With HSE06 hybrid DFT, we obtain for interstitial Ir in α-quartz SiO2 (P3221) (net spin 1 μB at charge +2 and 2 μB at charge +1, in a metastable form at charge +1) a mass-weighted displacement ΔQ between the charge states (+2/+1) of 6.55 amu^½ Å and a largest displacement of an atom between the charge states (+2/+1) of 0.51 Å.